Computed values

According to r2SCAN, tetragonal MoO₆W (space group P4mm, tetragonal) (biaxial ε∥ = +1%, (001) plane) has a unit-cell edge length a of 5.348 Å, a theoretical density of 5.489 g/cc, a first-shell Mo bond distance (max.) of 1.907 Å and an out-of-plane strain normal to (001) of -0.960 %. According to PBEsol, an ultrathin sheet of S₇SeTi₄ (uniaxial ε = +1.5% along the shortest lattice translation) (remark: doubtful: the cells may differ in a second way, such as a distortion that only some of them made, so their differences needn't come from the stated change) has a strain energy of 0.883 meV atom⁻¹ and a σ2D (uniaxial, tensile positive) of 0.935 N/m. At the PBEsol level, MgCd4O5 (space group I-4) shows a ΔEf of -1.35 eV/atom. At the LDA level, ScPb2BiO6 (space group P4/mmm) shows a cell volume per atom of 13.8 Å³/atom. At the PBEsol level, tetragonal Co₄NiSi₁₀ (space group I4/mmm, tetragonal) (biaxial ε∥ = -1%, (110) plane) shows a unit-cell edge length a of 3.766 Å, a unit-cell edge length c of 26.36 Å, a theoretical density of 5.111 g/cc, an average nearest-neighbor distance of 2.288 Å, a minimum distance from Co to its nearest neighbors of 2.273 Å and a first-shell Co bond distance (max.) of 2.311 Å. At the LDA level, SrCaO2 (space group Pnma) shows a harmonic mean of the directional hole effective masses of 1.219 m₀ and a ΔE relative to P-6m2 of -17.09 meV atom⁻¹. According to PET-OMat-S (machine-learned potential), CdHg4ZnSe6 (space group Cm) has a cell volume per atom of 29.3 Å³/atom. According to PBE+U, monoclinic MnO₈SrV₂ (space group P2₁/m, monoclinic) has a unit-cell edge length a of 7.435 Å, a cell parameter along the b axis of 5.492 Å, a unit-cell edge length c of 8.735 Å and a conventional unit cell angle β of 104.4 deg. At the r2SCAN level, HfNi4Sn (space group F-43m) (+2% biaxial strain in the (001) plane, other dimensions held) shows an average nearest-neighbor distance of 2.570 Å, a minimum distance from Hf to its nearest neighbors of 2.846 Å and a first-shell Hf bond distance (max.) of 3.000 Å. According to HSE06@PBE, CsAlSe2 (space group Fd-3m) has a calculated direct band gap of 1.492 eV. At the LDA level, orthorhombic NbO₈RuW₂ (space group Cmmm, orthorhombic) shows a cell volume per atom of 10.9 Å³/atom. At the rev-vdW-DF2 level, rhombohedral BiGaGeS₄ (space group R3m, rhombohedral) (remark: doubtful: the gap is so narrow that the bands may be crossed or inverted) shows a calculated band gap of 0.03 eV.